ωB97M-V/SMD//B3LYP-D4 predicts that the aqueous cleavage of the Al-O bond of Al(OH)F(H2O)-OAl(OH)2(H2O) (a cluster model of Al2O3) by OH⁻ (3 further explicit waters, etchant at 1 mol/L, hydrolysis) (remark: this method missed its lab check; the metal has fewer neighbors than in many solids, so may react far more easily than its film; the metal may hold too few waters; ωB97M-V's barriers on metals are below measured ones; forms with a further bridge, which can be much lower, were left out) has a gas-phase electronic contribution to the activation free energy at 25 °C of 45.7 kJ/mol, a continuum solvation component of the Gibbs free energy barrier at 25 °C of -14.7 kJ/mol, a ΔZPE‡ at 25 °C of -3.0 kJ/mol, a thermal correction to ΔH‡ at 25 °C (ZPE not included) of -2.5 kJ/mol and a −TΔS contribution to ΔG‡ at 25 °C of 5.6 kJ/mol.
HSE gives Au on Si's site next to interstitial F in diamond cubic Si (space group Fd-3m) (charge +1, spin 1/2, about Cs symmetry, nucleus: Au with 6 Si at 2.44 to 2.91 Å and 1 F at 2.57 Å, part of the defect, 2.46 Å from the atom with the most spin) (remark: transition-metal guests' couplings missed their lab check) a ¹⁹⁷Au principal hyperfine coupling constant of smallest magnitude of -42.3 MHz, a ¹⁹⁷Au principal hyperfine coupling constant of intermediate magnitude of -85.7 MHz, a principal component of the ¹⁹⁷Au HFC tensor with the largest absolute value of -87.6 MHz and a core-polarization part of the isotropic ¹⁹⁷Au hyperfine coupling of -3.19 MHz.